NbSeI (R3m)
functional: r2SCAN+rVV10
remark: without LO-TO splitting
maximum zone-center phonon frequency (no LO-TO splitting): 311 cm⁻¹

sulphur (P3$_{2}$21)
functional: r2SCAN and r2SCAN+rVV10
remark: signs depend on the cell's orientation
11 component of the linear electro-optic tensor r: -0.28 pm/V
41 component of the linear electro-optic tensor r: -0.06 pm/V